With HSE12s, we obtain for RbFeI3 (P63/mmc) (spins parallel) a largest single-site spin moment (m_max) of 3.645 Bohr magnetons.